Calculated properties

At the LDA level, the (100) surface of Sc3CoC4 [Immm] (6.8 Å film) shows a calculated band gap of 0.0 eV. As measured, bulk Sc3CoC4 (Immm) has a band gap of 0 eV (a metal, no gap).